First-principles data

- B2O5Si [C2, monoclinic]: DFT-PBE volume 23.5 Å³/atom
- Hg2Cd3O5 [Cmcm]: DFT-r2SCAN volume 14.5 Å³/atom
- AcHCl2 [P63/mmc]: DFT-HSE06 ΔEf -2.03 eV/atom
- BeFLiO4S [Cc, monoclinic]: DFT-r2SCAN net magnetic moment μ 0.00 μB per atom
- Cl2CrIRb [P4_2/mcm, tetragonal]: r²SCAN+U volume 31.1 Å³/atom
- AuCsS3 [C2/c, monoclinic]: r²SCAN+rVV10 shear modulus G 8 GPa, elastic modulus 21 GPa
- CY2 electride [R-3m, rhombohedral]: DFT-PBE calculated electronic band gap 0.00 eV; vs lab value: band gap = 0 eV (metallic, no gap)
- HfNiS2 [P3m1, trigonal]: DFT-r2SCAN calculated electronic band gap 0.14 eV